Simulation summary

Compound, Space group, Functional, Theoretical band gap [eV]
Ba₂MgCd₃Sb₄, C222, PBEsol, 0.00